the reaction Si2Cl6* → 2 SiCl3* on Ni/Si-terminated NiSi(111) precovered with 7.8 Ni per nm², 1.16 nm² cell; harmonic transition-state theory on r2SCAN+rVV10//rev-vdW-DF2 (remark: the same calculation in rev-vdW-DF2 missed its lab check on clean surfaces' barriers; the path may rise further; only an estimate, as no saddle converged; may be too fast, as any rise to the separated fragments isn't counted); log10 of the reaction probability per collision from the gas (300 °C): 0.0
anatase TiO2 (I41/amd) with W on 3.12% of the Ti sites (9.1×10²⁰ cm⁻³), periodic array of neutral dopants, at the undoped r2SCAN lattice, no spin-orbit coupling; r²SCAN (remark: not checked against measurements); Fermi level above the conduction band edge (undoped host with as many electrons in rigid bands): 0.449 eV; density of states at the Fermi level (undoped host with as many electrons in rigid bands): 8.6e+21 per eV per cm³
theta-Al2O3 (space group C2/m), F substitutional on O, on the O site with 3 Al neighbours at a mean 1.79 Å, net spin 1 μB at charge 0 and 0 μB at charge -1, in a metastable form at charge -1; r²SCAN (remark: one charge is never the lowest (negative U); such values missed their lab check); relaxation energy (charge 0, from the geometry of charge -1): 1.88 eV; Huang Rhys factor (charge 0, from the geometry of charge -1): 43; effective phonon energy (charge 0, along the 0/-1 configuration coordinate): 39 meV; relaxation energy (charge -1, from the geometry of charge 0): 1.36 eV; Huang Rhys factor (charge -1, from the geometry of charge 0): 28; effective phonon energy (charge -1, along the 0/-1 configuration coordinate): 40 meV
amorphous Ga-Zn-O with Ga:Zn = 5:1, Ga atom (bonded to 5 O; to 6 O without the defect; 3.38 Å from the defect) at an O vacancy holding one H (charge +1; as H on metal; the missing O was bonded to 3 Ga; nearest metals Ga at 1.7 Å, Ga at 1.8 Å, Ga at 2.6 Å, Ga at 3.3 Å and Ga at 3.4 Å); HSE06 on r2SCAN geometries (remark: such values missed their lab check; a learned potential made the glass; includes a lasting rearrangement of the glass); quadrupole coupling C_Q of ⁷¹Ga: 24.8 MHz
in-plane Al diffusion at the Ir(111)/TiN(111) coincidence interface (N-terminated TiN), matched at 16:13 surface cells, rotated by 13.9°, TiN strained by 0.8% and 0.8%; GGA-PBEsol (remark: the same calculation in r2SCAN missed its lab check; an idealized interface); migration barrier of the pair of substitutional Al and a vacancy on Ir sites (along [-101]): 2.52 eV; migration barrier of the pair of substitutional Al and a vacancy on Ir sites (along [1-21]): 2.52 eV; migration barrier of the Al interstitial or interstitialcy (along [-101]): 1.60 eV; migration barrier of the Al interstitial or interstitialcy (along [1-21]): 1.60 eV
AlN(0001) covered with H, reaction SiH2Cl2(g) + H* → SiH2Cl* + HCl(g) (exchange with a surface group; the molecule's Si atom gives one of its own H atoms to the leaving group, and takes the surface's) at a surface Al atom, H on three top atoms in four, 1.00 nm² cell; rev-vdW-DF2//r2SCAN+rVV10 (remark: not checked against measurements; other bonds change too); reaction energy (from the separated reactants to the separated products): -0.77 eV
InGaZnO4 (amorphous, low density, 4.75 g/cm³), In atom (with a share of the trapped electrons; neighbours O at 2.14, 2.16 and 2.18 Å; nearest metal In at 2.96 Å; 3.56 Å from the defect) at interstitial H (charge -1; as a hydroxyl; nearest metals In at 2.5 Å, Zn at 2.7 Å, Zn at 2.7 Å, In at 3.6 Å and Ga at 3.6 Å); r²SCAN (remark: such values missed their lab check, which had only other elements; a learned potential made the glass; metals trap two of the electrons, and in HSE06 such forms are almost never as stable as charge +1); quadrupole coupling C_Q of ¹¹⁵In: -200 MHz; field-gradient asymmetry η: 0.72
pristine bixbyite-type Y2O3(111), O atom (in CHO2; bonded to C, and to 2 Y of the surface) of reacted HCOOH (split into CHO2 (on Y) and H (on O)), coverage 0.52 per nm²; PBEsol ΔSCF on r2SCAN+rVV10 geometries (remark: not checked against measurements; other products may be lower); core-level O 1s binding-energy shift (relative to O bonded to C in gaseous HCOOH): -1.88 eV